| compound | symmetry | case | method | remark | result |
|---|---|---|---|---|---|
| Y$_3$GaN | Pm$\bar{3}$m | - | r2SCAN | - | density ρ 5.48 g cm⁻³; formation energy ΔE$_{cp}$ relative to the most competing phases -15 meV/atom; cohesive energy 5.12 eV/atom; total density of states (TDOS) at E$_F$ 0.37 per eV per atom |
| Zr$_2$TiN | Immm | - | PBEsol | - | E$_f$ -1.03 eV/atom |
| Hf$_5$ZrN$_6$ | C2/m | W at infinite dilution | r2SCAN | - | enthalpy of dissolution per W atom 1.61 eV; E$_{sol}$(W) at the solubility limit 1.61 eV; volume change per W solute atom -3.8 Å^3 |
| scheelite-type NaCeMo$_2$O$_8$ | I$\bar{4}$ | - | r2SCAN | - | E$_f$ -2.61 eV/atom |
| Zn$_4$TeSe$_3$ | I$\bar{4}$2m | - | r²SCAN+rVV10 | - | atomic volume 23.8 Å^3/atom |
| Li2ZnSnS4 | Pc | (032) surface | r2SCAN | - | γ$_{surf}$ 0.45 J/m2 |
| (114) Be$_2$SnGeP$_4$ surface | I$\bar{4}$ | - | r²SCAN+rVV10 | may be polar | γ$_{surf}$ 1.31 J/m2 |
| MnFe$_2$Ga$_3$ | P4/mmm | - | r2SCAN | - | atomic volume 13.2 Å^3/atom |
| ScMo | P4/nmm | - | PBEsol | - | K$_0$ 101 GPa |
| Pt$_5$SiSb | P4/mmm | - | r2SCAN | - | K$_0$ 211 GPa |
| Sr$_2$ZnS$_3$ | Pnma | - | r²SCAN+rVV10 | - | elongation of the Wulff shape 1.04; flatness of the minimum-surface-energy crystal shape 1.04; Wulff area fraction of the main facet family 28 %; ⟨γ⟩_Wulff 0.71 J/m2; nanoparticle formation energy (size 5 nm) -1.823 eV/atom; Wulff crystal sphericity 0.924 |
| telluronevskite (Bi$_3$TeSe$_2$) | - | temperature: 300, doping: 20 | r2SCAN | - | n-type Fermi surface complexity factor N$_v$*K* at 10²⁰ cm⁻³ and 300 K 5.1; thermoelectric power factor (PF) anisotropy ratio, best/worst axis, with electron doping optimized for the best axis (T = 300 K) 3.9; Fermi surface complexity factor at 300 K for a hole concentration of 10²⁰ cm⁻³ 5.3; thermoelectric power factor (PF) anisotropy ratio, best/worst axis, with hole doping optimised for the best axis (T = 300 K) 29.8; two-signed Seebeck coefficient at 300 K -12 μV K⁻¹ |
| orthorhombic CdP$_2$ | - | - | r²SCAN+rVV10 | - | total magnetic moment per atom 0.00 μ_B/atom |
| (010) MgCoSi$_2$ surface | Cmcm | - | r2SCAN | on (010), with the saddle 0.67 eV below the gas | E$_a$(H$_2$O(g) dissociative adsorption, r2SCAN) 0.00 eV |
| Y3ScO6 | R-3 | Sc on Y's site | the study of a defect (r²SCAN, against HSE06's band edges, with one trapped carrier's self-interaction removed) | - | ΔE$_f$ of the defect at midgap under optimal growth conditions for its formation 0.36 eV; ΔH$_f$ of the defect at E$_F$ = E$_{VBM}$ + E$_g$/2 on its energetically preferred site, in its most favorable growth limit 0.36 eV |
| Zn$_4$OS$_3$ | P$\bar{4}$3m | - | HSE06 | - | calculated lowest direct bandgap 2.29 eV |
| Zr4RuPd | I422 | (312) surface | r2SCAN | - | γ$_{surf}$ 1.76 J/m2 |
| LaMgPd | P$\bar{6}$2m | - | PBEsol | - | K$_0$ 67 GPa |
| EuZnIn$_3$ | I4mm | - | r²SCAN+rVV10 | - | E$_f$ -0.42 eV/atom |
| Zr$_2$GeAsTe$_2$ | P$\bar{4}$m2 | - | r²SCAN+rVV10 | - | total magnetic moment per atom 0.00 μ_B/atom |
| KBiClF$_3$ | Pbca | - | G0W0 with spin-orbit coupling | - | calculated band gap 6.67 eV |
| (100) MgAg$_4$In surface | C2/m | - | r2SCAN | - | r2SCAN molecular adsorption energy of H$_2$O -0.69 eV |
| AgIr$_2$S$_4$ | Fd$\bar{3}$m | - | r2SCAN | - | total magnetic moment per atom 0.00 μ_B/atom |
| K$_2$Ti$_4$O$_9$ | C2/m | - | HSE06 | - | E$_f$ -2.98 eV/atom |